DFT results

MACE-MPA-0 (machine-learned potential) run on FeCo4Pt(10-10) surface in P6/mmm, film 10.4 angstroms in thickness finished: surface energy = 2.23 J/m2
PBEsol run on ordered CaGa0.5Al0.5 in Cmcm finished: DOS near E_F (about ±0.4 eV) = 0.624 states/eV per atom
PBEsol run on BaCuGe3(100) surface in I4mm, film 4.5 angstroms in thickness finished: surface energy = 0.74 J/m2
PBEsol run on Pt2PdAu9 in P4/mmm, neutral V(Au) (site 1 of 4), 24-atom host supercell finished: DOS near E_F (about ±0.4 eV) = 0.498 states/eV per atom